DFT results

## SrCu<sub>2</sub>Sn in R-3m
PBEsol results
density of states within about 0.2 eV of the Fermi level: 0.299 states/eV per atom
mean Fermi velocity: 7.408 10⁵ m/s
shear modulus (Hill average): 29.15 GPa
Young's modulus (Hill average): 74.43 GPa
elastic constant C11: 137.6 GPa
elastic constant C12: 60.68 GPa